Computed values

With PET-OMat-S (machine-learned potential), we obtain for a sheet of GeBi2Te4 (+1% biaxial strain in its plane) a min. optical phonon freq. at Γ (imag. as negative) of -30.64 cm-1.

Calculations on wurtzite InN (P63mc) with DFT-LDA yield a min. optical phonon freq. at Γ (imag. as negative) of 84.74 cm-1.

Calculations on HgMg2SeTe2 (P3m1) (+2.4% biaxial strain in the (0001) plane, other dimensions held) with PBE+D3(BJ) yield a min. optical phonon freq. at Γ (imag. as negative) of 17.54 cm-1.

Calculations on Ag3Zn (Pm-3m) with AM05 yield a min. optical phonon freq. at Γ (imag. as negative) of 116.9 cm-1.

Calculations on a 2D sheet of tungsten(IV) telluride with GGA-PBE yield a min. optical phonon freq. at Γ (imag. as negative) of 115.4 cm-1.

Calculations on SnGeS2 (Cm) with MACE-MPA-0 (machine-learned potential) yield a min. optical phonon freq. at Γ (imag. as negative) of 73.33 cm-1.

Calculations on MgCdAlGa3Se8 (R3m) with MACE-MPA-0 (machine-learned potential) yield a min. optical phonon freq. at Γ (imag. as negative) of 43.22 cm-1.

Calculations on Ba2CdO3 (C2/c) with MACE-MPA-0 (machine-learned potential) yield a min. optical phonon freq. at Γ (imag. as negative) of 44.12 cm-1.

Calculations on LiSr2InSb2 (Pmn2_1) with PET-MAD-S 1.6 (machine-learned potential) yield a min. optical phonon freq. at Γ (imag. as negative) of 32.94 cm-1.

Calculations on BeZnSeTe (Pmm2) (under biaxial strain of +3.6% in the (100) plane) with PBE+D3(BJ) yield a min. optical phonon freq. at Γ (imag. as negative) of 45.99 cm-1.

Calculations on In3GaTeSe3 (P3m1) with PET-MAD-S 1.6+D3(BJ) (machine-learned potential) yield a min. optical phonon freq. at Γ (imag. as negative) of 17.71 cm-1.

Calculations on TaNbRu2 (P4/mmm) (under biaxial strain of -1.2% in the (001) plane) with PET-OMat-S (machine-learned potential) yield a min. optical phonon freq. at Γ (imag. as negative) of 104.9 cm-1.

Calculations on platinum ditelluride (P-3m1) (under biaxial strain of -1.5% in the (10-10) plane) with MACE-MPA-0 (machine-learned potential) yield a min. optical phonon freq. at Γ (imag. as negative) of 96.98 cm-1.

With MACE-MPA-0 (machine-learned potential), we obtain for YAl3O6 (R3) (uniaxial [0001] strain of -3.6%, laterally clamped) a min. optical phonon freq. at Γ (imag. as negative) of 153.6 cm-1.

With MACE-MPA-0 (machine-learned potential), we obtain for a sheet of Sb2SSeTe a min. optical phonon freq. at Γ (imag. as negative) of 44.73 cm-1.

Calculations on hexagonal cadmium monosulfide with GGA-PBEsol yield a min. optical phonon freq. at Γ (imag. as negative) of 44.13 cm-1.

With DFT-LDA, we obtain for KMgSb (P4/nmm) (under biaxial strain of -4.5% in the (001) plane, other dimensions fixed) a min. optical phonon freq. at Γ (imag. as negative) of 78.81 cm-1, a relative permittivity ε_r (electronic contribution, averaged over directions) of 7.756 and a static refractive index n(0) averaged over directions of 2.785.

With SCAN, we obtain for ceria (ceric oxide) a min. optical phonon freq. at Γ (imag. as negative) of 261.2 cm-1.

With CHGNet 0.3.0 (machine-learned potential), we obtain for La2MnTiO6 (P4/mmm) a min. optical phonon freq. at Γ (imag. as negative) of -164.3 cm-1.

With rev-vdW-DF2, we obtain for graphite (carbon) (P6_3/mmc) (under biaxial strain of -0.5% in the (0001) plane) a min. optical phonon freq. at Γ (imag. as negative) of 47.01 cm-1.

Calculations on Zn2PBr (P-6m2) with SevenNet-0 (machine-learned potential) yield a min. optical phonon freq. at Γ (imag. as negative) of -126.8 cm-1.

With r²SCAN, we obtain for ThHg2 (P63/mmc) (-1.2% biaxial strain in the (10-10) plane) a min. optical phonon freq. at Γ (imag. as negative) of 58.39 cm-1.

With r²SCAN, we obtain for In2AlGaN3As (Cm) a min. optical phonon freq. at Γ (imag. as negative) of 57.21 cm-1.

With GGA-PBEsol, we obtain for GaAl2Sb3 (I-4m2) (-0.5% uniaxial strain along [001]) a min. optical phonon freq. at Γ (imag. as negative) of 54.68 cm-1.